DFT results

* InMg2NaSe4 (I-42m), (100) surface, 6.2 Å film: BEEF-vdW IP 5.60 eV
* CdS3Zn2 (Cmc21), (110) surface, 17.5 Å film: DFT-LDA IP 6.05 eV